Computed values

1. WSi2 in I4/mmm, C migration by the interstitial mechanism: PBEsol on rescaled r2SCAN geometries (remark: not checked against measurements) migration barrier for diffusion within the (001) plane (without zero-point energy) 0.95 eV, migration barrier for diffusion within the (001) plane (with zero-point energy from r2SCAN) 0.92 eV